r2SCAN + SOC predicts that monoclinic C7H5ONS (P2_1) has a valence spin splitting of 0.00 meV and a conduction spin splitting of 0.00 meV.

r2SCAN meta-GGA gives monoclinic Al10Si2O19 (Pm) an electron mass (along b) of 0.43 m_e, an electron mass (along a) of 0.69 m_e and an electron mass (along c) of 3.2 m_e.